DFT results

## K6Bi2O in R-3, (11-20) surface
r²SCAN results
H₂ adsorption energy ΔE_ads in the molecular state from r2SCAN: -0.06 eV

## TaVO₄ in #109
r²SCAN+rVV10 results
site magnetic moment (max.): 1.50 μB
saturation magnetization: 0.35 T
magnetic energy difference ΔE = E_other − E_FM (lowest-energy other order): 10 meV per magnetic atom

## Pr₁₀Ge₆O₂₇ in #1
r²SCAN results
cell volume per atom: 14.0 Å³/atom

## SrLaMnAlO₆ in #194
r²SCAN+rVV10 results
total magnetic moment per atom: 0.00 μB/atom